Computed values

According to HISS, CO2-III (Cmce) (remark: doubtful: it includes the strain energy of another functional's geometry) has a ΔE (vs. Pa-3 phase) of 8.05 meV atom⁻¹.